Calculated properties

a-In–Ga–Zn–O with cation ratio In:Ga:Zn = 3:1:1, O atom (bonded to 2 In and 1 Zn; 3.01 Å from the defect) at an O vacancy (charge +2; the missing O was bonded to 3 In; nearest metals In at 2.4 Å, In at 2.5 Å, In at 3.0 Å, Zn at 3.1 Å and In at 3.2 Å) | r2SCAN (remark: not checked against measurements; a learned potential made the glass; without the cell's charged background, about 0.2 eV higher per unit of positive charge; with the core hole its sign may differ) | initial-state oxygen 1s core-electron binding energy minus its mean value in the film without defects: 0.26 eV | O 1s binding energy shift without final-state effects, relative to the same atom in the absence of the defect: 0.21 eV
the intermediate in the aqueous oxidation of the Si-Si bond of SiH-Si at a corner of a ten-atom cage cut from silicon and capped with H, as on a (111) face (a cluster model of silicon) by ClO⁻, 3 further explicit waters, etchant at 1 mol/L, multistep oxidation; at this point: with the bond whole | B3LYP-D4/C-PCM | Si–Si distance to the leaving group: 2.369 Å
the reaction NbCl5* → NbCl4* + Cl* on Si-terminated NbSi2(10-12) precovered with 6.5 CH3 per nm², 1.53 nm² cell | RPBE//rev-vdW-DF2 (remark: the surface itself rearranges; includes a transfer of charge that depends on the cell, and is probably overstated; the layer rearranges into a higher form than its reference, and a lower one may exist; may include a further rebuilding of the surface; getting through the layer probably has a higher barrier) | forward activation barrier from the adsorbed reactant: 3.14 eV
the reaction Ti(CH3C(CH3)O)* → Ti* + CH3C(CH3)O* on Si/Ti-terminated Ti5Si3(0001) | r²SCAN+rVV10//rev-vdW-DF2 (remark: this method puts whole depositions too far uphill; run without spin, with rev-vdW-DF2's change with spin added; the program warned about an electronic state) | reaction energy with each species adsorbed separately: 0.10 eV
tungsten monocarbide (space group P$\bar{6}$m2), isolated [10$\bar{1}$0] wire in vacuum, 1.49 nm in diameter,, W$_{42}$C$_{42}$ per period, 84 atoms in total | r2SCAN (remark: not checked against measurements; magnetic here, unlike the bulk, perhaps spuriously) | E − E$_{bulk}$ per atom at 0 K: 0.778 eV/atom | effective surface energy γ$_{eff}$ at 0 K (excess energy per nominal area): 4.43 J/m^2
B3 aluminum monophosphide, Bi on the Al site | r²SCAN with HSE06 band edges (remark: spin-orbit coupling matters here, and is left out) | ε(2+/+) − E$_{v}$: 0.67 eV | E$_{c}$ − ε(2+/+): 1.61 eV | ε(+/0) − E$_{v}$: 1.35 eV | E$_{c}$ − ε(+/0): 0.93 eV
*CH$_{3}$CCH$_{2}$N(CH$_{3}$)CH$_{3}$ → *N(CH$_{3}$)$_{2}$ + *CH$_{3}$CCH$_{2}$ on the Al-terminated (100) facet of NiAl | RPBE//rev-vdW-DF2 | forward activation barrier from the adsorbed reactant: 0.64 eV
reaction AlH3(N(CH3)3)* → AlH3* + N(CH3)3* on Rh(111) precovered with 1.3 hfac per nm², 1.57 nm² cell, hfac: hexafluoroacetylacetonate | harmonic transition-state theory on r²SCAN+rVV10//rev-vdW-DF2 (remark: the same calculation in rev-vdW-DF2 missed its lab check on clean surfaces' barriers; only an estimate, as no saddle converged; the slab's lower magnetic state isn't used; may be too fast, as any rise to the separated fragments isn't counted) | common logarithm of the reaction probability per surface collision from the gas phase at 300 °C, layer blocking not included: 0.0
Pd(111) (clean surface), ordered monolayer of the thiol C10H5F17S (R-SH → RS* + ½ H2, R = 1H,1H,2H,2H-perfluorodecyl) | BEEF-vdW on rev-vdW-DF2 geometries (remark: this kind of calculation missed its lab check; r2SCAN+rVV10's magnetism here may be an artefact) | grafting density σ with minimum energy per molecule (σ = 2.54, 3.05 or 3.81): 2.54 molecules/nm²
Ni/Si-terminated NiSi(010) with one Ni atom 1.6 Å below the surface replaced by Nb, b < a < c setting | rev-vdW-DF2 (remark: metastable, as a structure with a displaced host atom lies lower) | Nb z-coordinate relative to the top atoms of the clean slab (positive towards vacuum): -1.09 Å | Nb displacement from the ideal lattice site: 0.66 Å | Nb–Si NN distance: 2.52 Å | Nb–Ni NN distance: 2.61 Å | partial charge on Nb from Bader analysis: 0.85 e | maximal displacement magnitude among host atoms: 0.90 Å
monoclinic hafnium dioxide (space group P2$_{1}$/c), Sn on the Hf site next to W on the Hf site, charge -1, spin 1/2, about C1 symmetry, nucleus: O with 2 Hf at 2.01 to 2.09 Å and 1 Sn at 2.09 Å, 3.85 Å from the atom with the most spin | HSE06 (remark: this charge is never the stable one; may be spin-contaminated) | smallest-magnitude principal value of the ¹⁷O hyperfine tensor: 58.4 MHz | ¹⁷O HFC principal value A$_{ii}$ (second largest in magnitude): 59.6 MHz | ¹⁷O A-tensor eigenvalue of largest magnitude: 85.7 MHz | core contribution to the ¹⁷O Fermi contact term: -6.20 MHz
zinc-blende GeSi (space group F-43m), Ca on Ge's site | r²SCAN with HSE06 band edges (remark: not converged with the cell's size; a charge may not be stable) | ε(+/0) − E$_{v}$: 0.21 eV | E$_{c}$ − ε(+/0): 0.88 eV | ε(0/−) − E$_{v}$: 0.40 eV | E$_{c}$ − ε(0/−): 0.69 eV